Simulation summary

In at the Sn position in TaSnTiSe₆ (P3m1, #156) (1 in every 4 substituted) was studied in DFT-LDA, where its mean density of states in a window of roughly ±0.4 eV centred on EF equals 0.425 states/eV per atom.
Co₃MoSi₃Ge (P1, #1) was studied in PET-OMat-S (machine-learned potential), where its polycrystalline shear wave velocity equals 3.326 km s⁻¹ and its θD from elastic constants equals 477.1 K.